{"compound": "Pd5AgAu4", "space_group": "P4/mmm", "method": "r2SCAN", "ħω_p [eV]": 6.46, "Fermi velocity vF (rms) [×10⁵ m/s]": 7.66, "ρ0λ product [×10⁻¹⁶ Ω m²]": 9.97, "ωp,min [eV]": 5.68, "maximum plasma frequency [eV]": 6.82, "ρλ product along the best axis [×10⁻¹⁶ Ω m²]": 8.49}
{"compound": "KTl2MoF6", "space_group": "Fm-3m", "method": "r²SCAN+U", "electron effective mass [m_e]": 0.53}